bare W(110), reaction MoCl5 → MoCl4* + Cl* at a full inhibitor layer of acetone (bound by acetone → C3H5O* + ½ H2; 4.7 per nm²), less one molecule per cell,, 1.48 nm² cell, gas at 10 Pa; transition-state theory on r²SCAN+rVV10 (remark: not checked against measurements; the inhibitors move aside, over an unknown barrier; the product can fall back, so it assumes a further step that takes 1 s; with estimated vibrations); log10 of the net turnover frequency in s⁻¹ at 250 °C, neglecting competing reactions -3.4; log10 of the net turnover frequency in s⁻¹ at 400 °C, neglecting competing reactions -2.4; log10 of the net turnover frequency in s⁻¹ at 550 °C, neglecting competing reactions -1.8
bare (0001) face of ruthenium, reaction CH3O3S* + H2O → MeSO3H + OH* at a full inhibitor layer of methanesulfonic acid (bound by MeSO3H → CH3SO3* + ½ H2; 5.7 per nm²), surface cell area 1.57 nm², p = 10 Pa; transition-state theory on optB88-vdW//r²SCAN+rVV10 (remark: r2SCAN+rVV10 missed its lab check on layers' densities and losses; the loss may only thin the layer; the reference surface relaxed to a lower form; the top comes before the co-reactant splits); log10 of the net turnover frequency in s⁻¹ at 150 °C, neglecting competing reactions -24.6; log10 of the net turnover frequency in s⁻¹ at 250 °C, neglecting competing reactions -19.8; log10 of the net turnover frequency in s⁻¹ at 350 °C, neglecting competing reactions -16.5; log10 of the net turnover frequency in s⁻¹ at 450 °C, neglecting competing reactions -14.2
amorphous HfO2 surface with an OH density of 6.7 nm⁻², reaction O-H* + Hf(NEtMe)4 → O-Hf(NEtMe)3* + HNEtMe (Hf(NEtMe)4 = tetrakis(ethylmethylamido)hafnium), surface cell area 1.19 nm², p = 10 Pa; transition-state theory on r²SCAN+rVV10 (remark: this method missed its lab check on sticking probabilities; an upper limit; crowded by its periodic images; includes a rearrangement of the surface; one patch of a glass that a learned potential made); log10 of the net turnover frequency in s⁻¹ at 150 °C, neglecting competing reactions 4.1; log10 of the net turnover frequency in s⁻¹ at 250 °C, neglecting competing reactions 4.1; log10 of the net turnover frequency in s⁻¹ at 350 °C, neglecting competing reactions 4.0; log10 of the net turnover frequency in s⁻¹ at 450 °C, neglecting competing reactions 4.0
bare (111) face of copper, reaction Hf(NMe2)4 → C8H23HfN4* + H* (by C-H scission; Hf(NMe2)4 = tetrakis(dimethylamido)hafnium) at a full inhibitor layer of butanoic acid (bound by nPrCOOH → C4H7O2* + ½ H2; 6.1 per nm²), less one molecule per cell,, surface cell area 1.48 nm², p = 10 Pa; transition-state theory on rev-vdW-DF2//r²SCAN+rVV10 (remark: not checked against measurements; a product has no bond to the surface, and might desorb; an unconfirmed saddle; assumes that the H is carried off; the inhibitors move aside, over an unknown barrier; with estimated vibrations); log10 of the net turnover frequency in s⁻¹ at 150 °C, neglecting competing reactions -30.4; log10 of the net turnover frequency in s⁻¹ at 250 °C, neglecting competing reactions -25.6; log10 of the net turnover frequency in s⁻¹ at 350 °C, neglecting competing reactions -22.3
amorphous SiO2 with 4.1 OH per nm², reaction O-H* + Hf(NMe2)4 → O-Hf(NMe2)3* + HNMe2 (Hf(NMe2)4 = tetrakis(dimethylamido)hafnium) at a full inhibitor layer of (dimethylamino)dimethyl(octyl)silane (bound by SiMe2(nOct)(NMe2) + H* → SiC10H23* + C2H7N; 2.8 per nm²), less one molecule per cell,, 1.45 nm² cell, gas at 10 Pa; transition-state theory on rev-vdW-DF2//r²SCAN+rVV10 (remark: not checked against measurements; one patch of a glass that a learned potential made; the reference layer relaxed to a lower form; the slab has a lower form; with estimated vibrations); log10 of the net turnover frequency in s⁻¹ at 150 °C, neglecting competing reactions -7.2; log10 of the net turnover frequency in s⁻¹ at 250 °C, neglecting competing reactions -7.0; log10 of the net turnover frequency in s⁻¹ at 350 °C, neglecting competing reactions -6.9
bare TiN(100) slab, reaction TiCl4 → TiCl3* + Cl* at a full inhibitor layer of acetylacetone (enol) (bound by Hacac → C5H7O2* + ½ H2; 3.4 per nm²), less one molecule per cell,, surface cell area 1.78 nm², p = 10 Pa; transition-state theory on rev-vdW-DF2//r²SCAN+rVV10 (remark: not checked against measurements; from a constrained structure, not a true saddle; the adsorbed precursor is ionized, so this holds only at about one per cell; the rate leaves out the wait in a deeper state, so may be far too fast; the top may be a constrained point on the way into the layer; with estimated vibrations); log10 of the net turnover frequency in s⁻¹ at 150 °C, neglecting competing reactions 3.9; log10 of the net turnover frequency in s⁻¹ at 250 °C, neglecting competing reactions 3.2; log10 of the net turnover frequency in s⁻¹ at 350 °C, neglecting competing reactions 2.6